## Y2PtSi6 in Cmce
DFT (r2SCAN) results
total magnetic moment per atom: 0.0 μB per atom

## (01-1)-oriented HfH2TeO6 surface in P1
r2SCAN+D4 results
remark: may be polar
surface energy: 1.1 J m-2

## (013)-oriented Zr3AsSe surface in Pnma
RPBE results
energy of carbon adsorption with the revised Perdew–Burke–Ernzerhof (RPBE) functional: 0.98 eV
energy of oxygen adsorption with the revised Perdew–Burke–Ernzerhof (RPBE) functional: -2.78 eV
DFT-RPBE ΔΔE_ads(C − O): 3.76 eV

## Ba2NiPtO6 in P-3
r2SCAN+U results
elastic shear modulus: 32 GPa
tensile modulus: 85 GPa